First-principles data

formula & symmetry & system & functional & remark & result \\
\hline
Cs6TeSO8F2 & F-43m & - & vdW-DF3-opt1 & doubtful: it includes the strain energy of another functional's geometry & mixing enthalpy with respect to P-43m Cs3TeO4F and P-43m Cs3SO4F 8.246 meV/atom \\
L12 TiIr3 & - & Ni(Ir) defect, site fraction 1/24 & DFT-r2SCAN & - & cell length a 3.842 angstrom; mean dopant–neighbour distance over the 12 closest atoms 2.698 angstrom; change in cell volume per atom -0.683 % \\
Pt3TiTeSe7 & Cm & - & HSE06+D3(BJ) & - & computed VBM–CBM gap 0.0 eV \\
Y-V-Sn compound YV6Sn6 & P6/mmm & - & r²SCAN+SOC & - & density of states N(E) averaged over approximately E_F ± 0.4 eV 0.563 states/eV per atom \\
K2LaO6I & Fm-3m & - & RS-DDH & - & computed widest band gap in the vicinity of the Fermi level 5.431 eV; computed HOMO-LUMO gap 5.431 eV \\
Ag3SbO4 & P4_122 & - & DFT-HSE06 & - & cell volume per atom 14 Å³/atom \\
In3AlN4 & Pc & neutral N vacancy (site 3 of 4), 32-atom cell, from the pure elements & r²SCAN+rVV10 & - & E_form 2.8 eV \\
Ba3SiO5 & I4/mcm & - & DFT-HSE06 & - & computed widest band gap in the vicinity of the Fermi level 5.044 eV; computed HOMO-LUMO gap 5.044 eV \\
cobalt silicide (Co3Si) & P6_3/mmc & Be(Si) defect, site fraction 1/6 & PBEsol+DMFT & - & maximum long-time d-shell magnetic moment in the paramagnetic phase 0.412 μ_B; largest unscreened (instantaneous) d-shell local moment 1.477 μ_B \\
IrCu3Al6 & P3m1 & (11-20) surface, 4.1 Å film & DFT-PBEsol & - & γ_surf 1.5 J/m2 \\
SnGe3STeSe2 & Pm & - & DFT-PBEsol & - & cell volume per atom 23 Å³/atom \\
Nb-V-Mn compound Nb4VMn5 & P4/mmm & - & PET-OMat-S (machine-learned potential) & without LO-TO splitting & top zone-centre optical mode 328 cm-1 \\